Compound & System & Theory & Remark & Result \\
\hline
gaseous Pd(MeCp)(allyl) & name: (allyl)(methylcyclopentadienyl)palladium & G0W0@ωB97X-D3(BJ)//ωB97X-D3(BJ) & not checked against measurements & binding energy of the occupied level numbered 13 from the HOMO, degenerate sets counted once 13.4 eV; binding energy of the occupied level numbered 14 from the HOMO, degenerate sets counted once 13.9 eV; binding energy of the occupied level numbered 15 from the HOMO, degenerate sets counted once 14.4 eV; binding energy of the occupied level numbered 16 from the HOMO, degenerate sets counted once 14.8 eV; binding energy of the occupied level numbered 17 from the HOMO, degenerate sets counted once 16.4 eV; binding energy of the occupied level numbered 18 from the HOMO, degenerate sets counted once 17.3 eV \\
gaseous Mo(CO)4(NH3) & name: amminetetracarbonylmolybdenum & G0W0@ωB97X-D3(BJ)//ωB97X-D3(BJ) & not checked against measurements & binding energy of the occupied level numbered 13 from the HOMO, degenerate sets counted once 18.5 eV; binding energy of the occupied level numbered 14 from the HOMO, degenerate sets counted once 29.6 eV; binding energy of the occupied level numbered 15 from the HOMO, degenerate sets counted once 33.0 eV; binding energy of the occupied level numbered 16 from the HOMO, degenerate sets counted once 34.0 eV \\